* gas-phase dissociative ionization e⁻ + tBuCOOH → tBu + HOCO⁺ + 2 e⁻, parent molecule: pivalic acid: r²SCAN-D4//ωB97X-D3(BJ) thermochemical threshold energy at 0 K 11.58 eV
* the gas-phase dissociative electron attachment e⁻ + GeCl2(NEtMe) → GeCl2 + NEtMe⁻: r²SCAN-D4//ωB97X-D3(BJ) (remark: not checked against measurements) thermochemical threshold energy at 0 K 0.73 eV
* reaction AlF₂Cl(g) + e⁻ → AlF₂⁺(g) + Cl(g) + 2e⁻: CCSD(T)//ωB97X-D3(BJ) (remark: not checked against measurements) thermochemical threshold energy at 0 K 13.63 eV
* formation of the BFI⁺/I⁻ ion pair in electron collisions with free BFI₂ molecules: r²SCAN-D4//ωB97X-D3(BJ) (remark: not checked against measurements) thermochemical threshold energy at 0 K 7.85 eV
* gas-phase ion-pair formation e⁻ + CoCp(CO)(PH3) → Co(CO)(PH3)⁺ + Cp⁻ + e⁻: B2GP-PLYP-D3(BJ)//ωB97X-D3(BJ) (remark: not checked against measurements) thermochemical threshold energy at 0 K 8.74 eV
* reaction C₂F₅CN(g) + e⁻ → CF₂CN(g) + CF₃⁺(g) + 2e⁻, parent molecule: pentafluoropropionitrile: r²SCAN-D4//ωB97X-D3(BJ) thermochemical threshold energy at 0 K 12.38 eV
* gas-phase dissociative electron attachment e⁻ + BH2(NEtMe) → BH(NEtMe) + H⁻: B2GP-PLYP-D3(BJ)//ωB97X-D3(BJ) (remark: not checked against measurements) thermochemical threshold energy at 0 K 3.94 eV
* the gas-phase dissociative electron attachment e⁻ + ZnEt2(SMe2) → ZnEt(SMe2)⁻ (as loosely held pieces) + C2H5: ωB97M-V//ωB97X-D3(BJ) (remark: not checked against measurements) thermochemical threshold energy at 0 K 2.08 eV
* gas-phase dissociative ionization e⁻ + AlMe3(NHMe2) → AlMe2(NHMe2)⁺ + CH3 + 2 e⁻: r²SCAN-D4//ωB97X-D3(BJ) (remark: not checked against measurements) thermochemical threshold energy at 0 K 8.20 eV
* dissociative ionization of gaseous Rh(NO) by electron impact yielding Rh⁺ + NO + 2 e⁻: r²SCAN-D4//ωB97X-D3(BJ) (remark: not checked against measurements; an atom's spin-orbit lowering may be too small) thermochemical threshold energy at 0 K 10.66 eV
* formation of the ZrH₂(SH)⁺/H⁻ ion pair in electron collisions with free ZrH₃(SH) molecules: CCSD(T)//ωB97X-D3(BJ) (remark: not checked against measurements) thermochemical threshold energy at 0 K 9.51 eV
* gas-phase electron-impact dissociative ionization e + W(C₂H₄)(CO)₄ → W(CO)₄⁺ + C₂H₄ + 2e: ωB97M-V//ωB97X-D3(BJ) (remark: not checked against measurements; far from the other functionals) thermochemical threshold energy at 0 K 9.61 eV
* reaction ZrHF₂(g) + e⁻ → ZrHF(g) + F⁻(g): B2GP-PLYP-D3(BJ)//ωB97X-D3(BJ) (remark: not checked against measurements) thermochemical threshold energy at 0 K 3.62 eV
* the gas-phase dissociative ionization e⁻ + TaCl5(NMe3) → TaCl4(NMe3)⁺ + Cl + 2 e⁻: B2GP-PLYP-D3(BJ)//ωB97X-D3(BJ) (remark: not checked against measurements) thermochemical threshold energy at 0 K 10.00 eV
* gas-phase dissociative electron attachment e⁻ + AlMe(NH3) → Al(NH3) + CH3⁻: r²SCAN-D4//ωB97X-D3(BJ) (remark: not checked against measurements; a structure keeps a stray imaginary mode) thermochemical threshold energy at 0 K 2.86 eV
* gas-phase dissociative electron attachment e⁻ + GaMe2(nPr) → GaMe2 + nPr⁻: B2GP-PLYP-D3(BJ)//ωB97X-D3(BJ) (remark: not checked against measurements) thermochemical threshold energy at 0 K 3.17 eV
* reaction SbO₂Br(g) + e⁻ → SbOBr⁺(g) + O(g) + 2e⁻: r²SCAN-D4//ωB97X-D3(BJ) (remark: not checked against measurements) thermochemical threshold energy at 0 K 12.07 eV
* gas-phase dissociative ionization e⁻ + FeCpCl(CO) → FeCp(CO)⁺ + Cl + 2 e⁻: PBE0-D3(BJ)//ωB97X-D3(BJ) (remark: not checked against measurements; a ground state's spin is unsure) thermochemical threshold energy at 0 K 10.32 eV
* formation of the RuOBr⁺/O⁻ ion pair in electron collisions with free RuO₂Br molecules: PBE0-D3(BJ)//ωB97X-D3(BJ) (remark: not checked against measurements; a ground state's spin is unsure) thermochemical threshold energy at 0 K 12.50 eV
* the gas-phase dissociative ionization e⁻ + AlH2(iPr) → AlH2 + iPr⁺ + 2 e⁻: PBE0-D3(BJ)//ωB97X-D3(BJ) (remark: not checked against measurements) thermochemical threshold energy at 0 K 10.19 eV
* the gas-phase dissociative electron attachment e⁻ + Hdmae → CH2NMe2⁻ + CH2OH, parent molecule: 2-dimethylaminoethanol: PBE0-D3(BJ)//ωB97X-D3(BJ) (remark: not checked against measurements) thermochemical threshold energy at 0 K 3.66 eV
* the gas-phase ion-pair formation e⁻ + TiCpH → TiCp⁺ + H⁻ + e⁻: B2GP-PLYP-D3(BJ)//ωB97X-D3(BJ) (remark: not checked against measurements) thermochemical threshold energy at 0 K 8.12 eV
* gas-phase dissociative electron attachment e⁻ + MoCl3(NCMe)2 → MoCl2(NCMe)2⁻ + Cl, NCMe: acetonitrile: B2GP-PLYP-D3(BJ)//ωB97X-D3(BJ) (remark: not checked against measurements; a ground state's spin is unsure) thermochemical threshold energy at 0 K 3.01 eV
* gas-phase electron-impact dissociative ionization SnCl₂I₂ + e⁻ → I⁺ + SnCl₂I + 2e⁻: ωB97M-V//ωB97X-D3(BJ) (remark: not checked against measurements) thermochemical threshold energy at 0 K 12.60 eV
* gas-phase DEA channel SnCl₂(NH₃) + e⁻ → SnCl₂⁻ + NH₃: ωB97M-V//ωB97X-D3(BJ) (remark: not checked against measurements) thermochemical threshold energy at 0 K -0.69 eV
* gas-phase ion-pair formation e⁻ + WF5(OiPr) → WF4(OiPr)⁺ + F⁻ + e⁻: ωB97M-V//ωB97X-D3(BJ) (remark: not checked against measurements) thermochemical threshold energy at 0 K 9.20 eV
* gas-phase dissociative ionization e⁻ + AlPhCl → AlPh⁺ + Cl + 2 e⁻: ωB97M-V//ωB97X-D3(BJ) (remark: not checked against measurements) thermochemical threshold energy at 0 K 11.06 eV
* formation of the CBr⁺/H⁻ ion pair in electron collisions with free CHBr molecules: CCSD(T)//ωB97X-D3(BJ) (remark: not checked against measurements; a ground state's spin is unsure; spin-contaminated) thermochemical threshold energy at 0 K 11.28 eV
* formation of the SiN⁺/H⁻ ion pair in electron collisions with free HNSi molecules, parent molecule: iminosilylene: B2GP-PLYP-D3(BJ)//ωB97X-D3(BJ) (remark: not checked against measurements) thermochemical threshold energy at 0 K 14.86 eV
* the gas-phase dissociative electron attachment e⁻ + HfCl(OH) → HfCl⁻ + OH: PBE0-D3(BJ)//ωB97X-D3(BJ) (remark: not checked against measurements; the spin-orbit correction may lower a closed shell slightly too much) thermochemical threshold energy at 0 K 5.09 eV
* the gas-phase dissociative ionization e⁻ + MoCp2(OMe) → MoCp(OMe)⁺ + Cp + 2 e⁻: B2GP-PLYP-D3(BJ)//ωB97X-D3(BJ) (remark: not checked against measurements) thermochemical threshold energy at 0 K 9.33 eV
* the gas-phase dissociative electron attachment e⁻ + NiO(OH) → Ni(OH) + O⁻: CCSD(T)//ωB97X-D3(BJ) (remark: not checked against measurements; spin-contaminated) thermochemical threshold energy at 0 K 2.53 eV